crystal; space group; system; method; remark; result
gas-phase reaction Ni(PMe3)3 → Ni(PMe3)2 + PMe3; -; -; r2SCAN-D4//PBE0-D3(BJ); this method missed its lab check; bond dissociation enthalpy (BDE) at 298 K 157.9 kJ mol⁻¹
an isolated pair of neutral Mn and Lu atoms; -; lowest electronic state found; scalar-relativistic r2SCAN; -; "energy gap between the two lowest electronic configurations found at 1.6 Å 0.67 eV; energy gap between the two lowest electronic configurations found at 1.8 Å 0.18 eV; energy gap between the two lowest electronic configurations found at 2 Å 0.20 eV; energy gap between the two lowest electronic configurations found at 2.2 Å 0.70 eV"
p-OSG (SiCOH) with 2 CH3 per 3 Si (cell composition Si₂₇C₁₈O₄₅H₅₄); -; one HCl molecule, at the bottleneck of one simulation cell, centered 2.63 Å from the nearest atom of the unperturbed glass, shortest guest–host contact H···O 2.56 Å; PBE0-D3(BJ) on r2SCAN+rVV10 geometries; "not checked against measurements; the glass is a bond-switching model; a lower path may be missing"; "bottleneck energy of the easiest permeation path through the glass, relative to the permeant in vacuum -0.21 eV; migration barrier from the lowest-energy site to the highest saddle point on the most favorable path through the glass 0.18 eV"
the gas-phase dissociative ionization e⁻ + N2O → N2 + O⁺ + 2 e⁻; -; parent molecule: nitrous oxide; PBE0-D3(BJ)//ωB97X-D3(BJ); -; thermochemical onset at 0 K 15.85 eV
reaction Ni(dmap)* → Ni(CH3N(CH3)CH2C(CH3)O)* + H* on Al/Ni-terminated NiAl(110); -; dmap: 1-dimethylamino-2-propoxide; harmonic transition-state theory on r2SCAN+rVV10//rev-vdW-DF2; "the same calculation in rev-vdW-DF2 missed its lab check on barriers; the barrier may be too low, as DFT didn't follow the whole path"; "log10 of the forward rate constant in s⁻¹ at 200 °C 3.1; log10 of the forward rate constant in s⁻¹ at 300 °C 4.8; log10 of the forward rate constant in s⁻¹ at 400 °C 6.1; log10 of the reverse rate constant in s⁻¹ at 300 °C, per site at unit coverages 9.1"
MoSi₂; I4/mmm, No. 139; vacancy-mediated Sn diffusion, replacing silicon, with a silicon-site vacancy as its partner; r²SCAN; "not checked against measurements; may not be converged with the cell's size"; impurity–vacancy binding energy (positive if attractive) 0.53 eV
the aqueous cleavage of the Si-N bond of Si(NH2)2(OH)-NHSiH3 (a cluster model of silicon nitride) by water (helped by HF); -; 3 further explicit waters, etchant at 1 mol/L, associative path; r2SCAN-D4/SMD//B3LYP-D4; "this method missed its lab check; the change with temperature is unreliable; probably overstates the barrier, as another protonated group would leave first; ωB97M-V's Si-N barriers are far below those from measured etch rates"; log10 of the Eyring rate constant per bond (s⁻¹) at 80 °C and 1 M etchant 5.7
zinc-blende BP; F4̄3m, No. 216; O-on-P substitution, q = +1, n_def = 1 × 10²⁰ cm⁻³, no scattering by free carriers; PBEsol (partly with r2SCAN force constants) + T-matrix and Boltzmann transport; the same calculation in r2SCAN missed its lab check on dopants that give free carriers; "κ_ph at room temperature for a 20 nm phonon-boundary scattering length 26.3 W m⁻¹ K⁻¹; κ_ph at room temperature for a 100 nm phonon-boundary scattering length 59.2 W m⁻¹ K⁻¹; κ_ph at room temperature for a 1000 nm phonon-boundary scattering length 112 W m⁻¹ K⁻¹"
MoC; P-6m2; H trapped at a vacancy of Mo, H next to 1 C, including the vacancy's formation, H taken from H2 gas, removed Mo referred to the pure element; r²SCAN; not checked against measurements; "E_sol (no ZPE) 5.57 eV; zero-point-corrected energy of solution ΔE_sol 5.69 eV"
melt-quenched amorphous InGaZnO₄ (quench rate 3 K/ps); -; "In atom (neighbours O at 2.05, 2.06, 2.10, 2.23 and 2.25 Å; nearest metal In at 3.24 Å; 4.91 Å from the defect) at an O vacancy (charge +1; the missing O was bonded to 2 Ga and 1 Zn; nearest metals Ga at 1.6 Å, Zn at 1.7 Å, Ga at 2.1 Å, Zn at 3.6 Å and Zn at 3.6 Å)"; HSE06 on r2SCAN geometries; "not checked against measurements; a learned potential made the glass; this method's Ga and In couplings were 30 to 70% too small in two measured radicals; the isotropic part lacks core polarization; this form is never the stable one in HSE06"; "A_iso(¹¹⁵In) 46.1 MHz; ¹¹⁵In hyperfine interaction along the principal axis of weakest coupling 44.7 MHz; intermediate-magnitude principal value of the ¹¹⁵In hyperfine tensor 44.8 MHz; A_max(¹¹⁵In) (hyperfine principal value of largest magnitude) 48.8 MHz"
SiCl₄/Cl-covered GaN(0001), 3 Cl per 4 top Ga; -; undissociated, 0.95 molecules/nm²; RPBE-D3//r2SCAN+rVV10; "not checked against measurements; the slab has an unscreened polarization field; a bond of the surface opens"; adsorption energy, negative when adsorption is favourable -0.31 eV
amorphous oxide with a metal composition of In:Ga:Zn = 1:3:6; -; "O atom (neighbours Ga at 1.81 Å (which has 4 O), Zn at 1.88 Å (4 O), Zn at 1.91 Å (4 O); 2.96 Å from the defect) at an O vacancy (charge +2; the missing O was bonded to 1 Ga and 3 Zn; nearest metals Zn at 2.0 Å, Zn at 2.5 Å, Zn at 2.7 Å, Ga at 2.8 Å and Ga at 3.1 Å), 1 eV line broadening, absolute energy scale set by the measured peak of ZnO"; r2SCAN with half a core hole; "not checked against measurements; a learned potential made the glass; includes a lasting rearrangement of the glass"; "X-ray absorption cross-section σ at O K-edge peak 1 of 4 1.01 Mb; peak absorption cross section at the oxygen K edge (2nd peak out of 4) 0.95 Mb; oxygen K-edge X-ray absorption cross section at peak 3 of 4 0.74 Mb; oxygen K-edge X-ray absorption cross section at peak 4 of 4 0.60 Mb"
clean GaN(10-10); -; "reaction NH3(g) → NH2* + H* (dissociative adsorption; NH2 goes to the Al atom and H to the N atom) at two bonded surface atoms (bare Al and bare N), 1.32 nm² cell"; transition-state theory on rev-vdW-DF2//r2SCAN+rVV10; r2SCAN+rVV10 missed its lab check on barriers; "log10(k/s⁻¹) from the adsorbed state at 700 °C 9.8; log10(k/s⁻¹) from the adsorbed state at 900 °C 10.4; log10(k/s⁻¹) from the adsorbed state at 1100 °C 10.9"
the gas-phase dissociative ionization e⁻ + Se(OMe)2 → Se(OMe) + OCH3⁺ (rearranged) + 2 e⁻; -; -; PBE0-D3(BJ)//ωB97X-D3(BJ); not checked against measurements; thermochemical onset at 0 K 9.64 eV
ZnO with 33.3% cation-site Be doping in the layered-hexagonal (h-BN-type) phase, layers held planar; -; zero pressure, one Zn₃₂Be₁₆O₄₈ SQS; r2SCAN+rVV10; -; "effective coordination number of Zn 3.8; average bond length of Zn 1.964 angstrom; effective coordination number of Be 3.0; average bond length of Be 1.614 angstrom; effective coordination number of O 2.7; average bond length of O 1.756 angstrom"
silicon (space group Fd-3m) substitutionally doped with arsenic to 7.7×10²⁰ atoms/cm³ (1.56 atomic percent); -; periodically repeated neutral dopants, lattice constants fixed at the undoped r2SCAN values, no SOC; LAK on r2SCAN geometries; the same calculation in HSE06 missed its lab check; calculated E_g(doped) − E_g(undoped), taken between host-like band edges -0.016 eV